First-principles data

non-crystalline Ge9Te30Se61 (at.%) / r2SCAN with HSE06's shift (remark: a learned potential made the glass; this method failed a lab check: Tauc gap, between like materials) / theoretical Tauc gap energy ET: 0.974 eV
non-crystalline Ta2O5–Ga2O3–La2O3 (78 mol% Ta2O5, 13 mol% Ga2O3, 9 mol% La2O3) / r2SCAN with HSE06's shift (remark: a learned potential made the glass) / theoretical Tauc gap energy ET: 4.81 eV / n (λ = 633 nm): 2.065
non-crystalline GeO2–ZrO2–TiO2 (52 mol% GeO2, 30 mol% ZrO2, 18 mol% TiO2) / r2SCAN with HSE06's shift (remark: a learned potential made the glass) / theoretical Tauc gap energy ET: 4.71 eV / n (λ = 633 nm): 1.941
non-crystalline ZrO2–HfO2–Al2O3 (59.7 mol% ZrO2, 29.8 mol% HfO2, 10.5 mol% Al2O3) / r2SCAN with HSE06's shift (remark: a learned potential made the glass) / theoretical Tauc gap energy ET: 5.26 eV / n (λ = 633 nm): 2.075
non-crystalline Si0.84B0.16O0.73N0.79 / r2SCAN with HSE06's shift (remark: a learned potential made the glass) / theoretical Tauc gap energy ET: 4.92 eV / n (λ = 633 nm): 1.772
amorphous Hf53Ti19Ge17Zr11 oxide / r2SCAN with HSE06's shift (remark: a learned potential made the glass) / theoretical Tauc gap energy ET: 4.39 eV / n (λ = 633 nm): 2.119
non-crystalline Si50Se40Ge10 / r2SCAN with HSE06's shift (remark: a learned potential made the glass; this method failed a lab check: Tauc gap, between like materials) / theoretical Tauc gap energy ET: 1.50 eV
non-crystalline HfO2–SrO (89 mol% HfO2, 11 mol% SrO) / r2SCAN with HSE06's shift (remark: a learned potential made the glass) / theoretical Tauc gap energy ET: 5.54 eV / n (λ = 633 nm): 2.031
non-crystalline Ge10Sb11Te12Se67 (at.%) / r2SCAN with HSE06's shift (remark: a learned potential made the glass; this method failed a lab check: Tauc gap, between like materials) / theoretical Tauc gap energy ET: 1.36 eV
non-crystalline Ga22Ge5Te73 (at.%) / r2SCAN with HSE06's shift (remark: a learned potential made the glass; this method failed a lab check: Tauc gap, between like materials) / theoretical Tauc gap energy ET: 0.753 eV
non-crystalline HfO2-TiO2 (molar ratio 85:15) / r2SCAN with HSE06's shift (remark: a learned potential made the glass) / theoretical Tauc gap energy ET: 4.40 eV / n (λ = 633 nm): 2.132
non-crystalline Ge33Te32Se35 (at.%) / r2SCAN with HSE06's shift (remark: a learned potential made the glass; this method failed a lab check: Tauc gap, between like materials) / theoretical Tauc gap energy ET: 0.926 eV
amorphous As47Te37Se16 / r2SCAN with HSE06's shift (remark: a learned potential made the glass; this method failed a lab check: Tauc gap, between like materials) / theoretical Tauc gap energy ET: 0.812 eV
amorphous Ti67Ta14Al12Nb7 oxide / r2SCAN with HSE06's shift (remark: a learned potential made the glass) / theoretical Tauc gap energy ET: 4.05 eV / n (λ = 633 nm): 2.300
non-crystalline Ge32Te52S16 (at.%) / r2SCAN with HSE06's shift (remark: a learned potential made the glass; this method failed a lab check: Tauc gap, between like materials) / theoretical Tauc gap energy ET: 0.713 eV
non-crystalline Si0.75Al0.19B0.06O1.32N0.37 / r2SCAN with HSE06's shift (remark: a learned potential made the glass) / theoretical Tauc gap energy ET: 5.82 eV / n (λ = 633 nm): 1.604
non-crystalline HfO2–Ta2O5–Al2O3–SiO2 (67.1 mol% HfO2, 15.5 mol% Ta2O5, 8.7 mol% Al2O3, 8.7 mol% SiO2) / r2SCAN with HSE06's shift (remark: a learned potential made the glass) / theoretical Tauc gap energy ET: 5.07 eV / n (λ = 633 nm): 2.018
non-crystalline ZrO2–Al2O3–HfO2 (74.3 mol% ZrO2, 9.3 mol% Al2O3, 16.4 mol% HfO2) / r2SCAN with HSE06's shift (remark: a learned potential made the glass) / theoretical Tauc gap energy ET: 5.18 eV / n (λ = 633 nm): 2.127
non-crystalline Si0.42Al0.23Zr0.23Sr0.12O0.81N0.64 / r2SCAN with HSE06's shift (remark: a learned potential made the glass) / theoretical Tauc gap energy ET: 3.78 eV / n (λ = 633 nm): 1.973
non-crystalline La2O3–SrO (39.9 mol% La2O3, 60.1 mol% SrO) / r2SCAN with HSE06's shift (remark: a learned potential made the glass) / theoretical Tauc gap energy ET: 4.35 eV / n (λ = 633 nm): 1.965
non-crystalline ZrO2–La2O3–HfO2 (84.5 mol% ZrO2, 7 mol% La2O3, 8.6 mol% HfO2) / r2SCAN with HSE06's shift (remark: a learned potential made the glass) / theoretical Tauc gap energy ET: 5.10 eV / n (λ = 633 nm): 2.166
non-crystalline Ge40Sb22Te38 (at.%) / r2SCAN with HSE06's shift (remark: a learned potential made the glass; this method failed a lab check: Tauc gap, between like materials) / theoretical Tauc gap energy ET: 0.347 eV
non-crystalline Si0.83Zr0.17O0.27N1.15 / r2SCAN with HSE06's shift (remark: a learned potential made the glass) / theoretical Tauc gap energy ET: 3.70 eV / n (λ = 633 nm): 2.086
non-crystalline As43Se57 (at.%) / r2SCAN with HSE06's shift (remark: a learned potential made the glass; this method failed a lab check: Tauc gap, between like materials) / theoretical Tauc gap energy ET: 1.54 eV
amorphous Hf70Ba18Ti12 oxide / r2SCAN with HSE06's shift (remark: a learned potential made the glass) / theoretical Tauc gap energy ET: 4.58 eV / n (λ = 633 nm): 2.025
amorphous Si52Al29Zr10B9 oxynitride with 16% N / r2SCAN with HSE06's shift (remark: a learned potential made the glass) / theoretical Tauc gap energy ET: 4.79 eV / n (λ = 633 nm): 1.712
non-crystalline TiO2–Ta2O5–GeO2–Nb2O5 (58 mol% TiO2, 13.6 mol% Ta2O5, 23.7 mol% GeO2, 4.7 mol% Nb2O5) / r2SCAN with HSE06's shift (remark: a learned potential made the glass) / theoretical Tauc gap energy ET: 4.36 eV / n (λ = 633 nm): 2.118
amorphous Zr52Hf37Sc11 oxynitride with 49% N / r2SCAN with HSE06's shift (remark: a learned potential made the glass) / theoretical Tauc gap energy ET: 3.17 eV / n (λ = 633 nm): 2.552
non-crystalline Hf0.61Zr0.23Si0.16O1.02N0.65 / r2SCAN with HSE06's shift (remark: a learned potential made the glass) / theoretical Tauc gap energy ET: 3.59 eV / n (λ = 633 nm): 2.332
non-crystalline TiO2–Bi2O3–Ta2O5–Al2O3 (75.8 mol% TiO2, 11.2 mol% Bi2O3, 6.8 mol% Ta2O5, 6.2 mol% Al2O3) / r2SCAN with HSE06's shift (remark: a learned potential made the glass) / theoretical Tauc gap energy ET: 3.97 eV / n (λ = 633 nm): 2.299
non-crystalline SiO2–Al2O3–Y2O3 (75.8 mol% SiO2, 14.9 mol% Al2O3, 9.3 mol% Y2O3) / r2SCAN with HSE06's shift (remark: a learned potential made the glass) / theoretical Tauc gap energy ET: 6.53 eV / n (λ = 633 nm): 1.591
non-crystalline In19As27Se54 (at.%) / r2SCAN with HSE06's shift (remark: a learned potential made the glass; this method failed a lab check: Tauc gap, between like materials) / theoretical Tauc gap energy ET: 1.41 eV